Simulation summary

Formula, Symmetry, System, Theory, Calculated largest spacing between adjacent energy levels near the Fermi level [eV], Calculated HOMO-LUMO gap [eV]
Li2H2Zn2C2SeO7, No. 8, far pair, DFT-PBEsol, 2.932, 2.932